compound, system, theory, remark, result
"Gd,Sc-codoped polar orthorhombic (Pca2_1) ZrO2 with Gd on 3.12% and Sc on 3.12% of the cation sites and compensating vacancies on 1.56% of the O sites", "σ = 0, Zr30GdScO63 SQS (one configuration), homogeneous P reversal through P4_2/nmc", DFT-r2SCAN, the same calculation in r2SCAN+rVV10 missed its lab check; real films switch at far lower fields, "intrinsic coercive field for forward switching, from the steepest slope of the energy path 8.4 MV/cm; intrinsic coercive field from max. dE/dP along the path, backward switching 6.9 MV/cm"
atomic N adsorbate on dimer-reconstructed Si(100)-(2×1) carrying one F per dimer atom, θ = 0.85 nm⁻², r2SCAN+rVV10, "not checked against measurements; the gap nearly closes, so it's sensitive to the cell and method; a bond of the surface opens", adsorption energy (negative if bound) -5.34 eV; Ead referenced to 0.5 N2 -0.54 eV